Calculated properties

(101) surface of α-cristobalite SiO<sub>2</sub> with 4.9 Q³ silanols/nm², band of the O-H stretch of weakly hydrogen-bonded OH bonded to Si (the lower in wavenumber of 2 such; one mode per cell) at the reacting site before the step Hf-O-H* + HfCl4 → Hf-O-HfCl3* + HCl (earlier: HfCl4 binds at O-H and loses Cl as HCl, then H2O replaces the grafted group's Cl with OH, releasing HCl (three times)), lateral cell size 1.6 nm²; r2SCAN+rVV10 (remark: such values missed their lab check in r2SCAN+rVV10; rough for a hydrogen-bonded group); anharmonic wavenumber (Morse estimate) 3484 cm-1
β-Si<sub>3</sub>N<sub>4</sub>(0001) with 6.0 NH<sub>2</sub>/nm² and 6.0 NH/nm², band of the N-H stretch of hydrogen-bonded NH2 bonded to two Si (the lower in wavenumber of 2 such; one mode per cell) at the reacting site before the step N-MoF5* + NH3 → N-MoF4(NH2)* + HF (earlier: MoF6 binds at N-H and loses F as HF; one surface proton had also moved), lateral cell size 1.5 nm²; r2SCAN+rVV10 (remark: such values missed their lab check in r2SCAN+rVV10; rough for a hydrogen-bonded group); anharmonic wavenumber (Morse estimate) 2693 cm-1